According to r2SCAN-D4//ωB97X-D3(BJ), gaseous Ni(CH3N(CH3)NH)Cl (remark: a ground state's spin is unsure) has a ΔE_ST (singlet minus triplet) of -11.0 kJ/mol.